DFT results

formula, space group, case, functional, remark, highest phonon wavenumber at q = 0 (without LO–TO splitting) [cm⁻¹]
RbLiZnF6, P312, +0.75% uniaxial strain along [0001], LDA, without LO-TO splitting, 507
CaAuBi, "P6_3mc, #186", in the CaAuSb lattice, r²SCAN, without LO-TO splitting, 204
Sn4Si3C, "P3m1, #156", -, GFN1-xTB (tight binding), without LO-TO splitting, 548
CuAg, "Pmmn, #59", -, LDA, without LO-TO splitting, 221